First-principles data

Q: What does r²SCAN give for tin on the gallium sublattice at the Ga core of a vacancy-type Frank partial in GaAs (gallium monoarsenide) (F-43m, cubic) (1/3⟨111⟩ partial dislocation, line along ⟨110⟩, fault in the (111) plane, core configuration of lowest energy found, periodic images of the defect 16.0 Å apart along the line) (remark: this method missed its lab check in Si; includes the potential of a charged line, which depends on the cell)?
A: The E_b to the dislocation (q = +1, E_b > 0 attractive) is 0.40 eV.

Task: estimate the RPBE on rescaled r²SCAN geometries result for F trapped at a vacancy of Ti in Ti2AlC (P63/mmc) (F next to 3 Ti, one Al atom moved from its own site to a site of Ti, including the vacancy's formation, F taken from F2 gas, removed Ti referred to the pure element) (remark: not checked against measurements).
Answer: E_sol (no ZPE) -0.15 eV and heat of solution with the ZPE correction calculated in r2SCAN -0.12 eV

Task: estimate the r²SCAN result for a Ga atom (bonded to 4 O at 1.78 to 1.94 Å) in Ga₂O₃ in the amorphous state (defect-free, melt-quenched sample 5) (remark: such values missed their lab check; a learned potential made the glass; the sign means little, as η is near 1).
Answer: C_Q (e²qQ/h) of ⁷¹Ga -26.8 MHz and electric field gradient asymmetry parameter 1

Q: What does HSE06 give for an As dangling bond (backed by two Ga and one In) with O in place of the As near the interface of Al2O3 on In0.5Ga0.5As(110) (In₀.₅Ga₀.₅As side, 0.6 Å from interface 1, i.e. the upper (110) face of In₀.₅Ga₀.₅As meeting Al₂O₃) (remark: one site in one model; one charge is only metastable; this method missed its lab check)?
A: The thermodynamic charge transition level ε(+1/0) referenced to the In₀.₅Ga₀.₅As valence band maximum is -0.54 eV.

Task: estimate the r²SCAN+rVV10 result for a Cr_Al center in ordered AlSb₀.₅As₀.₅ (P-4m2, tetragonal) (chemically ordered alloy).
Answer: no. of unpaired e⁻ (charge +1) 2, no. of unpaired e⁻ (charge 0) 3, no. of unpaired e⁻ (charge -1) 4, μ_Cr in the PAW sphere at defect charge state q = +1 2.91 μ_B, μ_Cr in the PAW sphere at defect charge state q = 0 3.11 μ_B and μ_Cr in the PAW sphere at defect charge state q = -1 3.38 μ_B

Task: estimate the RPBE on r²SCAN geometries result for diffusion of interstitial Ga in WN (tungsten mononitride) (Pm-3m, cubic) (remark: not checked against measurements).
Answer: migration energy for three-dimensional diffusion 5.11 eV and highest saddle-point energy along the Ga diffusion path relative to bulk Ga 6.85 eV

Task: estimate the r²SCAN+rVV10 result for the reaction AsH2C(CH3)3(g) → AsHC(CH3)3* + H* (dissociative adsorption; AsHC(CH3)3 goes to the Ga atom and H to the P atom) at two bonded surface atoms (bare Ga and bare P) on bare GaP (110) surface (computational cell spanning 1.25 nm^2).
Answer: saddle-point distance R(As···Ga) of the bond formed in the reaction 2.47 Å, saddle-point distance R(H···P) of the bond formed in the reaction 1.72 Å, TS bond length of the scissile As-H bond 1.83 Å and lower bound on the magnitude of the TS imaginary frequency 755 cm-1

Task: estimate the RPBE//rev-vdW-DF2 result for the reaction Ta(N(CH3)2)5(NH2)* + H* → Ta(N(CH3)2)4(NH2)* + HN(CH3)2* on N-terminated ε-TaN(10-11) (remark: this method puts whole depositions too far uphill).
Answer: reaction energy E_rxn, non-interacting separate adsorbates -2.08 eV

Task: estimate the optB88-vdW//rev-vdW-DF2 result for the reaction Ru(PhEt)(chd)* → Ru(chd)* + PhEt* on Ru(10-15) precovered with 5.9 NH per nm² (1.69 nm² cell, PhEt: ethylbenzene, chd: 1,3-cyclohexadiene) (remark: the same calculation in rev-vdW-DF2 missed its lab check on clean surfaces' barriers; a bond is so stretched that an adsorbate may be little more than its pieces; the layer rearranges into a higher form than its reference, and a lower one may exist; an adsorbate's ring lies on the surface, and has nearly left its metal; it may split as it lands; the search may have missed a lower arrangement of the layer).
Answer: activation energy from the adsorbed reactant 0.37 eV

Task: estimate the LDA on r²SCAN+rVV10 geometries result for a free-standing (001) film of 6 cation layers cut from polar orthorhombic (Pca21) Hf0.5Zr0.5O2 (polar axis c, Hf and Zr in alternate planes, 1×2 cell, with 2 × (OH⁻ added on the positive face and H⁺ added on the negative face), doped with 1 Ta for Hf and 1 N for O per 53 Å² cell, dopants in the outermost cation layer at the polarization's positive face) (remark: not checked against measurements; includes a lasting rearrangement of the host).
Answer: Ta substitution energy, monoclinic TaON in, monoclinic HfO₂ out -0.671 eV per Ta

Task: estimate the RPBE on rescaled rev-vdW-DF2 geometries result for subsurface interstitial H under the Mo/Si-terminated tetragonal MoSi2(110) surface (1.9 H atoms/nm², most stable site 2.15 to 4.3 Å deep) (remark: the same calculation in rev-vdW-DF2 missed its lab check on pure metals).
Answer: hydrogen absorption energy E_abs referenced to gas-phase 1/2 H₂ (negative values are exothermic) 1.11 eV and energy referenced to hydrogen adsorbed on the surface 1.24 eV

Q: What does RPBE//rev-vdW-DF2 give for the reaction TiCpCl2* → TiCl2* + (Cp)* on Si/Ti-terminated C54-TiSi2(131) (axes a < b < c) (remark: the barrier may be too low, as DFT didn't follow the whole path; a much lower path may exist; DFT didn't follow the whole path)?
A: The activation energy from the adsorbed reactant is 1.33 eV.